crystal  space group  system  theory  remark  result
oxidative addition IrH(CO)3(g) + CH4(g) → IrH2(CH3)(CO)3(g)  -  -  ωB97M-V//ωB97X-D3(BJ)  -  Eckart tunneling factor at the highest transition state (100 °C) 1.9; Eckart tunneling factor at the highest transition state (200 °C) 1.5; Eckart tunneling factor at the highest transition state (300 °C) 1.3; Eckart tunneling factor at the highest transition state (400 °C) 1.2
hydroxylated α-Al2O3(0001) surface with 15.3 bridging OH groups per nm²  -  intact adsorbed BuOH, 0.73 nm⁻² coverage  r2SCAN on r2SCAN+rVV10 geometries  -  shift of the vacuum level by the adsorbate (relative to the adsorbate-free surface) -0.01 eV
α-AlF3(01-12) at its sixfold site  -  reaction Al* + 3 F* + 2 HNMe2(g) → Al vacancy + AlF(NMe2)2(g) + 2 HF(g) at a top Al atom (originally bonded to 6 F), 1.92 nm² cell  RPBE//r2SCAN+rVV10  r2SCAN+rVV10 missed its lab check on which materials etch  overall reaction energy per atom removed 5.42 eV
monoclinic hafnium dioxide  -  complex formed by a Lu dopant on a Hf site and a Nb dopant on a Hf site (Lu_Hf–Nb_Hf), charge +1, spin 1/2, about C1 symmetry, nucleus: Hf with 7 O at 2.03 to 2.29 Å, 2.14 Å from the atom with the most spin  DFT-HSE06  -  net spin on the atom (in its Voronoi cell) -0.014 electrons; net s spin on the atom (in its PAW sphere) -0.001 electrons; net p spin on the atom (in its PAW sphere) -0.001 electrons; net d spin on the atom (in its PAW sphere) -0.014 electrons
an adlayer of TiCp on Si/Ti-terminated Ti5Si3(0001)  -  1.44 nm² cell  rev-vdW-DF2  not checked against measurements; at best metastable in rev-vdW-DF2  mean formation energy per adsorbate (4.9 per nm², against Ti(s), CH4(g) and H2(g)) 4.26 eV
gas-phase reaction Ir(hfac)(CO) + CH3OH → IrH(CH3O)(hfac)(CO)  -  hfac: hexafluoroacetylacetonate  transition-state theory with Eckart tunneling on PW6B95-D3(BJ)//ωB97X-D3(BJ)  the same calculation in ωB97M-V missed its lab check on rates; overstated, as the saddle lies below the reactants; may be far slower at low pressure  log10 of the rate constant in cm³ molecule⁻¹ s⁻¹ (100 °C, high-pressure limit) -9.5; log10 of the rate constant in cm³ molecule⁻¹ s⁻¹ (200 °C, high-pressure limit) -10.1; log10 of the rate constant in cm³ molecule⁻¹ s⁻¹ (300 °C, high-pressure limit) -10.8; log10 of the rate constant in cm³ molecule⁻¹ s⁻¹ (400 °C, high-pressure limit) -11.4
the reaction Ru(PhEt)(chd)* → Ru(cyclo[C(CH2CH2)CHCHCHCHCH])(chd)* + H* on Ru(10-15) precovered with 5.9 O per nm²  -  1.69 nm² cell, PhEt: ethylbenzene, chd: 1,3-cyclohexadiene  optB88-vdW//rev-vdW-DF2  the same calculation in rev-vdW-DF2 missed its lab check on clean surfaces' barriers; a bond is so stretched that an adsorbate may be little more than its pieces; the layer rearranges into a higher form than its reference, and a lower one may exist; the search may have missed a lower arrangement of the layer  activation barrier from the adsorbed reactant 0.75 eV
gas-phase abstraction Ru(acac)3 + CH3 → Ru(CH3C(O)CHC(CH2)O)(acac)2 + CH4  -  acac: acetylacetonate  ωB97X-D3(BJ)  -  activation entropy at 298 K and 1 bar (from separated reactants, triplet path) -146.6 J/(mol K); zero-point contribution to the activation enthalpy (from separated reactants, triplet path) -1.7 kJ/mol
hydroxylated (101) face of α-cristobalite SiO2 with 4.9 OH nm⁻² present as single silanols  -  band of the antisymmetric C-H stretch of CH3 bonded to Si (6 modes per cell) at the reacting site before the step O-SiMe3* + InMe3 → O-InMe2* + SiMe4 (earlier: SiMe3(NMe2) binds at O-H and loses NMe2 as HNMe2), 1.6 nm² surface cell  DFT-PBEsol  -  mean length of the stretching bonds 1.104 Å
amorphous indium zinc oxide with an atomic In:Zn ratio of 1:2  -  Zn atom (bonded to 4 O at 1.95 to 1.99 Å) (the higher in coupling of 2 such), pristine, quenched model 7  r2SCAN with semicore states  such values missed their lab check; a learned potential made the glass  quadrupole coupling C_Q of ⁶⁷Zn 22.1 MHz
ZrSiO4  I41/amd  interstitial H, charge 0, spin 1/2, about C1 symmetry, nucleus: Zr with 8 O at 2.16 to 2.34 Å and 1 H at 2.53 Å, with the most spin  PBEsol on HSE06 geometries  not checked against measurements; this charge is never the stable one  quadrupole coupling eQVzz/h of ⁹¹Zr -36.5 MHz
amorphous In-Ga-Zn oxide (In:Ga:Zn = 2:1:3)  -  O atom (bonded to 1 In, 1 Ga and 2 Zn; 2.35 Å from the defect) at an O vacancy holding one H (charge -1; as H on metal; the missing O was bonded to 3 In and 1 Zn; nearest metals In at 2.0 Å, In at 2.1 Å, Zn at 2.4 Å, Zn at 3.2 Å and Zn at 3.2 Å)  HSE06 on r2SCAN geometries  such values missed their lab check; a learned potential made the glass; it may ionize in a larger cell; metals trap two of the electrons, and in HSE06 such forms are almost never as stable as charge +1; includes a lasting rearrangement of the glass  quadrupole coupling C_Q of ¹⁷O -1.92 MHz
ordered GeSe0.25S0.75  P-1  Pb dopant on a Ge site (Pb_Ge), chemically ordered alloy, 2i site, 3 S neighbors, mean bond length 2.44 Å  r2SCAN+rVV10 with HSE06 band edges  -  only stable charge 0.00 e
amorphous indium gallium oxide with an atomic In:Ga ratio of 2:1  -  O atom (bonded to 1 In and 2 Ga; 3.24 Å from the defect) at an O vacancy holding one H (charge -1; as H on metal; the missing O was bonded to 2 In and 2 Ga; nearest metals In at 1.9 Å, Ga at 2.1 Å, In at 2.2 Å, Ga at 2.3 Å and Ga at 3.4 Å)  DFT-r2SCAN  not checked against measurements; a learned potential made the glass; it may ionize in a larger cell; metals trap two of the electrons, and in HSE06 such forms are almost never as stable as charge +1; includes a lasting rearrangement of the glass; without the cell's charged background, about 0.2 eV higher per unit of positive charge; with the core hole its sign may differ  initial-state O 1s binding-energy shift (relative to its element's mean in the defect-free film) 0.07 eV; initial-state O 1s binding-energy shift (relative to the same atom without the defect) -0.04 eV
bare Pt(111)  -  adsorbed product of the step Co(C5H5)(CO)* → Co(C5H5)* + CO* (earlier: CoCp(CO)2 dissociates at its bond to CO), coverage 0.94 per nm²  r2SCAN on r2SCAN+rVV10 geometries  the program warned about the relaxation's electronic state; the product may have lower forms  work function with the adsorbate 5.12 eV
tetragonal lead titanium oxide  P4mm  Sc dopant on a Pb site (Sc_Pb)  DD-RSH-CAM  a further charge may be stable; this method missed its lab check  highest stable charge 1 e; lowest stable charge 0.00 e
isolated Hf adatom at the A-type step (square microfacet) of Co(0001)  -  -  r2SCAN+rVV10  this method missed its lab check on barriers  hopping barrier on the upper terrace 0.139 eV; hopping barrier along the step's foot 0.107 eV; barrier for descending the step by a hop, from its upper edge 0.971 eV; Ehrlich-Schwoebel barrier by a hop (descent saddle less terrace saddle) 1.333 eV; barrier for descending the step by exchange, from its upper edge 0.225 eV; Ehrlich-Schwoebel barrier by exchange (descent saddle less terrace saddle) 0.587 eV
non-crystalline MgSiO3  -  reaction Mg-O + NH3 → Mg-NH2 + H-O of one molecule with one Mg-O bond, one Mg–O bond (1.91 Å, chosen for a low saddle-point energy), Mg under attack 5-fold coordinated by O, leaving O shared by 1 Si and 2 Mg at 88° and 170° to the bond  rev-vdW-DF2 on r2SCAN+rVV10 geometries  not checked against measurements; a learned potential made the glass; other bonds change too; the search is unsure in glasses with a metal  energy of the molecule beside the bond before it reacts (relative to the free gas and the empty glass) -1.13 eV
CuAu-I ordered InGaAs2  P-4m2  C on As's site next to C on As's site, In and Ga in alternate (001) planes (the real alloy is mostly random), charge +2, C1 symmetry, local vibrational mode: the 3rd highest of 4 found about its light atoms  DFT-r2SCAN  -  harmonic wavenumber 304 cm-1; harmonic wavenumber (64-site cell, one k-point) 299 cm-1; harmonic wavenumber (¹³C in place of ¹²C at both of the defect's C) 296 cm-1
interstitial F hopping along the (113) twin boundary in C54-type TiSi2  -  with a the shortest axis and c the longest  DFT-PBEsol  not checked against measurements; some host atoms leave their sites in the lowest form  migration barrier (along [1-10]) 1.46 eV; migration barrier (in the plane, perpendicular to [1-10]) 1.46 eV; migration barrier in the easiest direction minus the bulk's 1.17 eV; migration barrier in the easiest direction minus the bulk's, plus the segregation energy -1.14 eV
amorphous SiC:H with a hydrogen content of 42 at.% (simulation cell Si40C44H60)  -  one CH4 molecule, at one cell's bottleneck, in a ring of 9 Si and 9 C atoms, centred 1.29 Å from the nearest atom of the undisturbed glass, closest contact H to H 1.69 Å  PBE0-D3(BJ) on r2SCAN+rVV10 geometries  not checked against measurements; the glass is a bond-switching model  barrier to permeation (highest point of the easiest path through the glass, relative to the free gas) 2.42 eV; barrier to diffusion (highest point of the easiest path through the glass, relative to the lowest site) 2.39 eV
dipalladium silicide (Pd2Si)  P-62m  vacancy-mediated migration of Ni, replacing palladium, with a palladium-site vacancy as its partner  optB86b-vdW on r2SCAN geometries  not checked against measurements; activation energies built on it missed their lab check  migration barrier (along [001]) 1.23 eV; upper bound on the migration barrier (in all three dimensions) 1.48 eV; top of the highest hop in which the guest moves (above the lowest guest-vacancy pair) 1.06 eV
ordered Mg0.5Zn0.5Se  P-4m2  P dopant on a Se site (P_Se), alloy with ordered site occupancies, growth conditions best suited to forming the defect, μ_P − μ_P(elemental) = -0.38 eV, μ_Se − μ_Se(elemental) = -1.48 eV  r2SCAN+rVV10 with HSE06 band edges  the defect may not keep this charge in a larger cell; an unsure finite-size correction; not checked against measurements  formation energy with Fermi level at valence band top (charge +3) 1.25 eV
InGaZnO4  -  recoiling O atom, layered, Ga/Zn-ordered structure, axes b < a < c, bonded to 3 In and 1 Zn, 182-atom cell at 0 K, kicked about 3° off [001], 60° from pointing at a bonded neighbour, on a line that passes 1.7 Å from the Zn atom 4.1 Å ahead, one trajectory after a recoil of 14.3 eV  PBEsol on r2SCAN geometries  not checked against measurements  energy stored in the relaxed damage 5.50 eV